MgScPd6 (P4/mmm, No. 123), neutral v_Pd center (next to 8 Pd and 4 Sc), 32-atom cell, from the pure elements / vdW-DF3-opt1 (remark: doubtful: it includes the strain energy of another functional's geometry) / E_f: 1.78 eV
Mg3TiRh4 (P4/mmm, No. 123), neutral Ti_Mg center (site 2 of 3), 32-atom cell, from the pure elements / DFT (r2SCAN) / E_f: -1.66 eV
MgCdZn2O4 (I-4, No. 82), neutral Zn_Cd center, 32-atom cell, from the pure elements / hybrid DFT (HSE06) / E_f: -0.98 eV
SnGeSi4 (P-3m1, No. 164), neutral Si_Sn center, 36-atom cell, from the pure elements / PET-OMat-S (machine-learned potential) / E_f: -0.58 eV